{"formula": "InGaZnO4 in the amorphous phase", "case": "O atom (neighbours Ga at 1.85 Å (which has 4 O), In at 2.09 Å (5 O), In at 2.23 Å (5 O); 2.83 Å from the defect) at an O vacancy (charge +2; the missing O was bonded to 3 In and 1 Ga; nearest metals In at 2.2 Å, Ga at 2.2 Å, In at 2.4 Å, In at 2.9 Å and Zn at 3.5 Å), 1 eV line broadening, absolute energy scale set by the measured peak of ZnO", "xc": "r²SCAN with half a core hole", "remark": "such values missed their lab check; a learned potential made the glass", "O K-edge XANES onset energy at σ = 0.25 Mb [eV]": 531.68, "center of mass of the O K-edge XAS spectrum between 528 and 548 eV [eV]": 538.51, "X-ray absorption peak energy Ep (O K edge, 1st of 3 peaks) [eV]": 533.5, "hν at the 2nd of 3 O K-edge absorption maxima [eV]": 537.1, "oxygen K-edge NEXAFS peak position (3rd peak out of 3) [eV]": 539.1}
{"formula": "Al(EtCp)I2 adsorbed on Al/Ir-terminated IrAl(110)", "xc": "r²SCAN+rVV10//rev-vdW-DF2", "remark": "the same calculation in rev-vdW-DF2 missed its lab check", "energy of adsorption (negative = exothermic) [eV]": -4.14, "ΔE_form (ref. Al(s), CH4(g), HI(g), H2(g)) [eV]": 1.53}
{"formula": "clean TiN(100)", "case": "reaction [C2H3O2]* + Ru(C6H6)(chd) → [C2H3O2]Ru(C6H6)* + chd (Ru(C6H6)(chd) = (benzene)(1,3-cyclohexadiene)ruthenium) at a full inhibitor layer of acetic acid (bound by AcOH → C2H3O2* + ½ H2; 5.6 per nm²), less one molecule per cell,, surface cell area 1.78 nm², p = 10 Pa", "xc": "transition-state theory on r²SCAN+rVV10", "remark": "not checked against measurements; from a constrained structure, not a true saddle; its electronic state is in doubt; the final products' energy is unknown; with estimated vibrations", "log10 of the site-normalized net reaction rate in s⁻¹ at 150 °C, with competing channels neglected": -39.6, "log10 of the site-normalized net reaction rate in s⁻¹ at 250 °C, with competing channels neglected": -32.2, "log10 of the site-normalized net reaction rate in s⁻¹ at 350 °C, with competing channels neglected": -27.2}
{"formula": "BaF2(111)", "case": "reaction Ba* + F* + Sn(acac)2(g) → Ba(acac)* + SnF(acac)(g) at a top Ba atom (originally bonded to 7 F), 1.48 nm² cell", "xc": "ωB97M-V//r²SCAN+rVV10", "remark": "not checked against measurements", "ΔE_uptake of the ligand [eV]": 0.01}
{"formula": "first intermediate species in the mechanism by which OH⁻ splits the Si–Ge linkage of SiHF2–GeH3 (a molecular cluster model of SiGe) in water", "case": "3 further explicit waters, etchant at 1 mol/L, associative path; at this point: adduct", "xc": "B3LYP-D4/C-PCM", "d(Si–Ge) for the bond to the leaving group [Å]": 2.403, "d(Si–O) of the new bond [Å]": 1.699, "angle θ between the newly formed bond and the bond to the leaving group (LG) [degrees]": 119}
{"formula": "dissociation of adsorbed NH3 into adsorbed NH2 and H on Ru(10-11)", "xc": "r²SCAN+rVV10//rev-vdW-DF2", "remark": "not checked against measurements", "reaction energy for separately adsorbed reactants and products [eV]": -0.56}
{"formula": "Sn_5/W2N(001), tetragonal β-Mo2N prototype, unterminated", "case": "lowest-energy structure found, unreacted with the surface", "xc": "DFT-PBEsol", "remark": "the same calculation in r2SCAN+rVV10 missed its lab check; the surface is metastable, as it has a lower form; the flat form isn't level", "energy released per atom when isolated adatoms aggregate into the cluster (positive if exothermic) [eV]": -0.26, "E_detach (one atom to an isolated adatom) [eV]": -0.18, "binding energy relative to separate adsorbed clusters of 3 and 2 atoms (positive if bound) [eV]": 0.71}
{"formula": "the gas-phase abstraction TaF5 + SiH3 → TaF4 + SiH3F", "xc": "transition-state theory with Eckart tunneling on ωB97M-V//ωB97X-D3(BJ)", "remark": "not checked against measurements; strong spin-orbit coupling is left out", "log10 of the fraction of collisions leading to reaction at 100 °C (high-pressure limit)": -5.6, "log10 of the fraction of collisions leading to reaction at 200 °C (high-pressure limit)": -5.3, "log10 of the fraction of collisions leading to reaction at 300 °C (high-pressure limit)": -5.1, "log10 of the fraction of collisions leading to reaction at 400 °C (high-pressure limit)": -4.9}
{"formula": "α-cristobalite SiO2(101) with 4.9 single silanols per nm²", "case": "Xe atom (in FXe; bonded to F, and to O of the surface) of reacted XeF2 (split into FHOXe (with OH from the slab, with no bond to the surface) and F (on Si)), coverage 0.61 per nm²", "xc": "HSE06 ΔSCF on r²SCAN+rVV10 geometries", "remark": "its lab check passed, but had no case like this; other products may be lower; less sure, as electrons probably drifted into a level that the hole pulls down", "binding energy Eb of the xenon 3d5/2 level with respect to the vacuum level of the surface without adsorbates (calibrated to one measured line) [eV]": 678.31}
{"formula": "non-crystalline In–Ga–Zn oxide with [In]:[Ga]:[Zn] = 5:1:6", "case": "Zn atom (bonded to 4 O; 3.57 Å from the defect) at an O vacancy holding one H (charge +1; as H on metal; the missing O was bonded to 1 In, 1 Ga and 2 Zn; nearest metals Ga at 1.8 Å, Zn at 2.0 Å, In at 2.1 Å, Zn at 2.7 Å and Zn at 3.0 Å)", "xc": "DFT-r2SCAN", "remark": "not checked against measurements; a learned potential made the glass; without the cell's charged background, about 0.2 eV higher per unit of positive charge; with the core hole its sign may differ", "Zn 1s XPS binding energy shift (initial-state approximation) referenced to the mean of all Zn sites in the defect-free film [eV]": -0.10, "Zn 1s binding energy shift in the initial-state approximation, relative to the same atom without the defect [eV]": 0.21}
{"formula": "beta-Si3N4", "case": "silicon-site tin (SnSi), charge -1, spin 1/2, about Cs symmetry, nucleus: Si with 4 N at 1.69 to 1.77 Å, 3.0 Å from the atom with the most spin, mean of 2 alike", "xc": "DFT-HSE06", "remark": "this charge is never the stable one", "site spin magnetisation (Voronoi-cell integration) [electrons]": 0.005, "atomic p spin population ρp (PAW sphere) [electrons]": 0.001, "d contribution to the site's PAW-sphere spin magnetisation [electrons]": 0.001}
{"formula": "bare (111) face of copper", "case": "reaction triazole → C2H2N3* + H* (by N-H scission; triazole = 1,2,4-triazole), surface cell area 0.88 nm², p = 10 Pa", "xc": "transition-state theory on rev-vdW-DF2//r²SCAN+rVV10", "remark": "this method missed its lab check on sticking probabilities; assumes that the H is carried off", "log10 of the site-normalized net reaction rate in s⁻¹ at 150 °C, with competing channels neglected": -1.2, "log10 of the site-normalized net reaction rate in s⁻¹ at 250 °C, with competing channels neglected": -0.8, "log10 of the site-normalized net reaction rate in s⁻¹ at 350 °C, with competing channels neglected": -0.6, "log10 of the site-normalized net reaction rate in s⁻¹ at 450 °C, with competing channels neglected": -0.3}
{"formula": "cubic diamond (C)", "case": "substitutional potassium impurity (KC), defect conc. 1E20/cm3, q = +1, 2 unpaired e⁻, excl. free-carrier scattering", "xc": "PBEsol (partly with r²SCAN force constants) + T-matrix and Boltzmann transport", "remark": "the same calculation in r2SCAN missed its lab check on dopants that give free carriers; leaves out scattering by the defect's spin or reorientation; from a small supercell, whose images affect the defect strongly; rough, as it relaxed to another structure than r2SCAN's; that move may be an artifact of one k-point; rough, as its distortion may be an artifact of one k-point", "average phonon-defect scattering rate at 4 THz [ns⁻¹]": 2.3, "average phonon-defect scattering rate at 6 THz [ns⁻¹]": 280, "average phonon-defect scattering rate at 8 THz [ns⁻¹]": 450, "average phonon-defect scattering rate at 12 THz [ns⁻¹]": 81, "average phonon-defect scattering rate at 16 THz [ns⁻¹]": 150, "average phonon-defect scattering rate at 24 THz [ns⁻¹]": 140}
{"formula": "cubic GaAs", "case": "arsenic-site boron (BAs), q = -2, n_def = 1 × 10²⁰ cm⁻³, no scattering by free carriers", "xc": "PBEsol (partly with r²SCAN force constants) + T-matrix and Boltzmann transport", "remark": "the same calculation in r2SCAN missed its lab check on dopants that give free carriers; the defect's scattering is probably a little low", "mean phonon-defect scattering rate at 0.5 THz (force-constant perturbation only) [ns⁻¹]": 0.0055, "mean phonon-defect scattering rate at 1 THz (force-constant perturbation only) [ns⁻¹]": 0.13, "mean phonon-defect scattering rate at 1.5 THz (force-constant perturbation only) [ns⁻¹]": 1.7, "mean phonon-defect scattering rate at 2 THz (force-constant perturbation only) [ns⁻¹]": 14, "mean phonon-defect scattering rate at 3 THz (force-constant perturbation only) [ns⁻¹]": 41, "mean phonon-defect scattering rate at 4 THz (force-constant perturbation only) [ns⁻¹]": 3.0}
{"formula": "oxygen vacancy complexed with hydrogen in the vicinity of the interface of amorphous Al2O3 with bixbyite-type In2O3(001)", "case": "5.2 Å from interface 1 on the amorphous Al2O3 side", "xc": "DFT-r2SCAN", "remark": "one site in one model; a nearby site is lower; a lower state of another sort isn't counted; a lower structure may be missing; the passivant doesn't stay bonded at the defect; includes a wider rearrangement of the stack; not checked against measurements", "binding energy (positive if bound) relative to interstitial H 4.9 Å into the amorphous Al2O3 (Fermi level at the VBM of bixbyite In2O3) [eV]": 3.71, "binding energy (positive if bound) relative to interstitial H 4.9 Å into the amorphous Al2O3 (Fermi level at the CBM of bixbyite In2O3) [eV]": 3.71}
{"formula": "Ta at the Σ3 (112)[1-10] symmetric tilt grain boundary (coherent twin) in bcc Mo", "case": "taking the place of molybdenum atoms, 8.22 solute atoms per square nanometre", "xc": "LAK + Landauer transport", "remark": "the same calculation in r2SCAN missed its lab check on pure metals' clean boundaries; the solute hardly binds there; the solute's site lies off the boundary plane; may not be converged", "ΔγGB (specific resistance change from the clean GB) [fΩ m²]": 0.265, "resistance-area product [fΩ m²]": 0.941, "1 − T̄ (T̄ = mean electron transmission probability) [%]": 52.0, "areal Landauer conductance [×10¹⁵ S/m²]": 0.5527}
{"formula": "CH3CH(ads) → CH2CH(ads) + H(ads) on CoSi2(110) with mixed Co/Si termination", "xc": "RPBE//rev-vdW-DF2", "ETS − EIS, with the adsorbed reactant as initial state [eV]": 0.63}
{"formula": "amorphous HfO2 capacitor with TiN(001) electrodes", "case": "O atom (bonded to 3 Hf at 2.01 to 2.27 Å; 1.7 Å from the defect's centre; 3.5 Å into the amorphous HfO2 from the electrode's outer plane) at an O vacancy (2.0 Å into the amorphous HfO2 from the electrode's outer plane) in a stack", "xc": "LAK ΔSCF on r²SCAN geometries", "remark": "atoms' shifts narrowly missed their lab check; one small model of the interface; the stack has a lower, rebuilt form; the oxide's binding energies are probably too high", "BE(O 1s) from the Fermi level after calibration against a single measured line [eV]": 531.39}
{"formula": "aqueous half-reaction [MoO2Cl(OH)2]²⁻ + H2O + H⁺ + e⁻ ⇌ [MoCl(OH)5]²⁻", "xc": "r²SCAN-D4/SMD//B3LYP-D4 with no outer waters", "remark": "the same calculation in ωB97M-V/SMD missed its lab check; the method's mean absolute error on like measurements is 0.26 V", "standard-state reduction potential referenced to SHE [V]": -0.60}
{"formula": "a-InZnO (In:Zn = 1:3)", "case": "O atom (bonded to 3 In and 1 Zn; 3.97 Å from the defect) at an O vacancy holding one H (charge -1; as H on metal; the missing O was bonded to 2 In and 2 Zn; nearest metals Zn at 1.8 Å, In at 2.0 Å, In at 2.3 Å, Zn at 2.4 Å and Zn at 3.3 Å)", "xc": "DFT-r2SCAN", "remark": "not checked against measurements; a learned potential made the glass; it may ionize in a larger cell; metals trap two of the electrons, and in HSE06 such forms are almost never as stable as charge +1; without the cell's charged background, about 0.2 eV higher per unit of positive charge; with the core hole its sign may differ", "O 1s XPS binding energy shift (initial-state approximation) referenced to the mean of all O sites in the defect-free film [eV]": -0.38, "O 1s binding energy shift in the initial-state approximation, relative to the same atom without the defect [eV]": -0.01}
{"formula": "polar orthorhombic (Pca21) ZrO2 with Y on 9.38% of the cation sites and V on 9.38% of the cation sites", "case": "stress-free, one quasi-random Zr26Y3V3O64 cell", "xc": "r²SCAN+rVV10", "remark": "not checked against measurements; the polar phase is strongly distorted", "a-axis lattice constant [Å]": 5.328, "b-axis lattice parameter [Å]": 5.059, "c [Å]": 5.103}
{"formula": "gaseous Co(MeCp)(CO)2", "case": "name: dicarbonyl(methylcyclopentadienyl)cobalt", "xc": "r²SCAN-D4//ωB97X-D3(BJ)", "remark": "the double hybrid and the other functionals disagree", "vertical IE [eV]": 7.43, "IP_ad [eV]": 7.17}
{"formula": "MnP-type NiSi", "case": "chromium–vacancy complex (CrNi–VNi), at the lowest point of the migration energy curve", "xc": "DFT-r2SCAN", "remark": "not checked against measurements", "m_loc (solute) [μ_B]": 1.9, "change in total magnetic moment due to the defect [μ_B]": 2.1}
{"formula": "reaction Ir(acac)3* → Ir(acac)2* + acac* on Ir(111) precovered with 3.7 NH per nm²", "case": "1.61 nm² cell, acac: acetylacetonate", "xc": "rev-vdW-DF2", "remark": "the search may have missed a lower arrangement of the layer", "stretched Ir-O bond length in the TS geometry (bond breaking) [Å]": 2.31, "rigid-slab imaginary frequency at the first-order saddle point, given as a positive number [1/cm]": 144, "q_ads(TS), net Bader charge [e]": -0.97, "zero-point vibrational energy correction to the forward reaction barrier [eV]": -0.13}
{"formula": "beta-Ga2O3", "sg": "C2/m", "case": "oxygen-site carbon (CO), O site, CN = 3 (Ga), d_avg = 1.87 Å, M = 0 μB (q = 0), 1 μB (q = -1)", "xc": "DFT-r2SCAN", "mass-weighted atomic displacement between the relaxed 0 and -1 charge states [amu^½ Å]": 3.90, "maximum atomic displacement between charge states 0 and -1 [Å]": 0.61}
{"formula": "a-InGaO (In:Ga = 1:1)", "case": "O atom (bonded to 1 In and 2 Ga; 3.85 Å from the defect) at interstitial H (charge -1; as a hydroxyl; nearest metals In at 2.4 Å, In at 2.5 Å, Ga at 2.8 Å, In at 2.9 Å and In at 3.0 Å)", "xc": "LAK on r²SCAN geometries", "remark": "such values missed their lab check; a learned potential made the glass; it may ionize in a larger cell; metals trap two of the electrons, and in HSE06 such forms are almost never as stable as charge +1; includes a lasting rearrangement of the glass", "C_Q(¹⁷O) [MHz]": 3.76}
{"formula": "B2 CaHg", "case": "cell and coordinates from the r²SCAN meta-GGA", "xc": "DFT-r2SCAN", "Fermi velocity averaged over the Fermi surface [×10⁵ m/s]": 9.57}
{"formula": "Ag", "sg": "Fm-3m", "case": "free-standing 4.98 nm thick (111) film, conduction along [1-21] at 300 K, 21 atomic planes thick", "xc": "DFT-r2SCAN", "remark": "not checked against measurements", "Sharvin conductance per unit width with EF shifted by -0.2 eV [G₀/nm]": 53.1, "Sharvin conductance per unit width with EF shifted by -0.1 eV [G₀/nm]": 53.3, "Sharvin conductance per unit width with EF shifted by +0.1 eV [G₀/nm]": 54.1, "Sharvin conductance per unit width with EF shifted by +0.2 eV [G₀/nm]": 54.4}
{"formula": "unsupported (111) nanosheet comprising 8 cationic layers of orthorhombic Pca21-Hf0.5Zr0.5O2", "case": "polarization along the c axis, alternating Hf/Zr layers, bare surfaces", "xc": "one-shot HSE06 on r²SCAN+rVV10 orbitals and geometries", "remark": "this method missed its lab check; the k-mesh can miss a band edge", "ionisation energy I from bulk Ev at the surface with positive bound charge [eV]": 6.50, "bulk-based ionization potential (IP) of the negative polar face [eV]": 9.61}
{"formula": "gaseous S(O)H", "case": "name: hydridooxosulfur", "xc": "ωB97M-V without VV10//ωB97X-D3(BJ)", "permanent dipole moment [D]": 2.32}
{"formula": "gaseous RhF2(OH)⁺", "case": "doublet, cation of: difluoro(hydroxo)rhodium", "xc": "ωB97X-D3(BJ)", "remark": "a ground state's spin is unsure", "zero-point energy [eV]": 0.508, "harmonic wavenumber of the lowest-frequency vibration [1/cm]": 166, "highest harmonic frequency ω_max [1/cm]": 3615}
{"formula": "exchange reaction BCl3(g) + AlI3(g) → BCl2I(g) + AlClI2(g)", "xc": "ωB97X-D3(BJ)", "entropy of the singlet transition state for step 2 of 2 relative to the separated reactants at 298 K and 1 bar [J/(mol K)]": -162.6, "zero-point correction to the barrier measured from the separated reactants for step 2 of 2 on the singlet pathway [kJ mol⁻¹]": -0.1}